PET-OMat-S (machine-learned potential) predicts that Al3 Nb1 V2 [C2/m] has a v$_{t}$ (polycrystal) of 3.314 km s⁻¹ and a Debye characteristic temperature from elastic data of 446.5 K. PET-OMAD-S (machine-learned potential) predicts that Ru4AlGa3 [Im-3m] has a v$_{t}$ (polycrystal) of 3.039 km s⁻¹ and a Debye characteristic temperature from elastic data of 427.0 K. PBEsol gives NaCd2ScSe3S [Cm] a v$_{t}$ (polycrystal) of 1.471 km s⁻¹ and a Debye characteristic temperature from elastic data of 163.5 K. SevenNet-l3i5 (machine-learned potential) gives Ag1 Cl3 F3 Sn1 Tl1 [P1] a v$_{t}$ (polycrystal) of 0.908 km s⁻¹ and a Debye characteristic temperature from elastic data of 102.4 K. r2SCAN predicts that Au2 Co1 Sc3 [P4/mmm] has a v$_{t}$ (polycrystal) of 2.242 km s⁻¹ and a Debye characteristic temperature from elastic data of 284.6 K. PBEsol gives C3 Ge1 Si3 Sn1 [Pm] a v$_{t}$ (polycrystal) of 4.402 km s⁻¹ and a Debye characteristic temperature from elastic data of 605.1 K. PBEsol gives Be1 Ca1 P2 Sr1 [Cmc2$_{1}$] a v$_{t}$ (polycrystal) of 3.432 km s⁻¹ and a Debye characteristic temperature from elastic data of 409.7 K. PBEsol predicts that C1 Ge4 [C2/m] has a v$_{t}$ (polycrystal) of 3.410 km s⁻¹ and a Debye characteristic temperature from elastic data of 428.9 K. PET-MAD-S 1.6 (machine-learned potential) gives At6 Cs4 K1 Na1 [C2/m] (remark: doubtful: it relaxed to a cell whose proportions differ from the given one's by over 8%) a v$_{t}$ (polycrystal) of 0.953 km s⁻¹ and a Debye characteristic temperature from elastic data of 82.97 K. PBEsol predicts that Be1 Cd3 S2 Te2 [Fmm2] has a v$_{t}$ (polycrystal) of 1.948 km s⁻¹ and a Debye characteristic temperature from elastic data of 220.2 K. PBEsol predicts that Cd6 S2 Se1 Te3 [P1] has a v$_{t}$ (polycrystal) of 1.655 km s⁻¹ and a Debye characteristic temperature from elastic data of 179.1 K. PET-OMAD-S (machine-learned potential) gives As1 Mo3 P2 [R32] a v$_{t}$ (polycrystal) of 3.600 km s⁻¹ and a Debye characteristic temperature from elastic data of 488.4 K. HSE06 predicts that Ag3 Sc1 Y1 [Cmcm] has a v$_{t}$ (polycrystal) of 1.838 km s⁻¹ and a Debye characteristic temperature from elastic data of 222.8 K. PET-OMAD-S (machine-learned potential) gives Al4 Ge1 Li4 Si3 [P$\bar{4}$3m] a v$_{t}$ (polycrystal) of 4.573 km s⁻¹ and a Debye characteristic temperature from elastic data of 581.7 K. HSE06 predicts that As1 Au1 Rb2 [Cmcm] has a v$_{t}$ (polycrystal) of 1.175 km s⁻¹ and a Debye characteristic temperature from elastic data of 121.3 K. PET-OMAD-S (machine-learned potential) predicts that Cu2 Ga1 In1 Se4 [I$\bar{4}$] has a v$_{t}$ (polycrystal) of 2.006 km s⁻¹ and a Debye characteristic temperature from elastic data of 236.6 K.